Calculated properties

1. Ca2Ni4AgBi3 in P-4m2: HSE energy of formation -0.27 eV/atom